Q: What does HSE06 on r2SCAN+rVV10 geometries give for a (111)-oriented rock-salt MgO/BeO superlattice (alternating layers 4 and 2 cation planes thick, mechanically free) (remark: not checked against measurements; the rock-salt cell is partly reconstructed)?
A: The E − [0.667 E(rs-MgO) + 0.333 E(wz-BeO)] is 238.9 meV per formula unit.